- GdLiSi$_2$N$_4$ in I-4, #82: r2SCAN (remark: the magnetic order is undecided) maximum atomic magnetic moment μ$_{max}$ 6.88 Bohr magnetons, μ_0M_s 0.91 T, lowest energy among non-FM spin configurations, referenced to FM 0.0 meV per magnetic atom
- Fe$_2$Ba$_2$GeO$_7$ in Cc, #9: r²SCAN+U ΔE$_f$ -2.33 eV/atom